HSE06@PBE predicts that trigonal PbNb2O6 (lead metaniobate) (space group P-31m, no. 162) has a calculated bandgap of 3.51 eV.
GW (G0W0@PBE) predicts that delafossite CuInO2 (space group R-3m) has a calculated bandgap of 1.46 eV.
GW (G0W0@PBE) gives KNa2CuO2 (space group I4mm) a calculated bandgap of 3.40 eV.
HSE06+D3(BJ) gives antifluorite sodium selenide (+1.5% uniaxial deformation along [001]) a calculated bandgap of 2.99 eV.